- isolated Rh⁰–Ir⁰ atom pair, lowest electronic state found, head-on collision, by centre-of-mass energy: scalar-relativistic MP2 (remark: not checked against measurements; lacks spin-orbit coupling, which matters here) distance of closest approach at 30 eV 1.399 Å, distance of closest approach at 100 eV 1.176 Å
- an isolated pair of neutral Be and Ir atoms, lowest electronic state found, head-on collision, by centre-of-mass energy: scalar-relativistic MP2 (remark: not checked against measurements) distance of closest approach at 300 eV 0.582 Å, distance of closest approach at 1000 eV 0.3908 Å, distance of closest approach at 3000 eV 0.2505 Å
- isolated Mo⁰–Sn⁰ atom pair, lowest electronic state found, head-on collision, by centre-of-mass energy: scalar-relativistic CCSD(T) (remark: not checked against measurements; less sure, as one determinant describes the pair poorly) distance of closest approach at 30 eV 1.514 Å
- isolated Li⁰–Zn⁰ atom pair, lowest electronic state found, head-on collision, by centre-of-mass energy: scalar-relativistic Hartree-Fock (remark: not checked against measurements) distance of closest approach at 1 eV 2.095 Å, distance of closest approach at 3 eV 1.673 Å, distance of closest approach at 10 eV 1.214 Å, distance of closest approach at 30 eV 0.896 Å, distance of closest approach at 100 eV 0.638 Å, distance of closest approach at 300 eV 0.4321 Å
- isolated Ne⁰–I⁰ atom pair, lowest electronic state found, head-on collision, by centre-of-mass energy: scalar-relativistic MP2 (remark: not checked against measurements) distance of closest approach at 1 eV 2.229 Å, distance of closest approach at 3 eV 1.911 Å, distance of closest approach at 10 eV 1.554 Å, distance of closest approach at 30 eV 1.254 Å, distance of closest approach at 100 eV 0.980 Å, distance of closest approach at 300 eV 0.746 Å
- an isolated pair of neutral C and Ru atoms, lowest electronic state found, head-on collision, by centre-of-mass energy: scalar-relativistic CCSD(T) (remark: not checked against measurements) distance of closest approach at 1000 eV 0.4029 Å, distance of closest approach at 3000 eV 0.2599 Å
- isolated B⁰–Ar⁰ atom pair, lowest electronic state found, head-on collision, by centre-of-mass energy: scalar-relativistic ωB97M-V (remark: not checked against measurements) distance of closest approach at 1000 eV 0.2954 Å, distance of closest approach at 3000 eV 0.167 Å
- isolated He⁰–Ni⁰ atom pair, lowest electronic state found, head-on collision, by centre-of-mass energy: scalar-relativistic CCSD(T) (remark: not checked against measurements) distance of closest approach at 3000 eV 0.1218 Å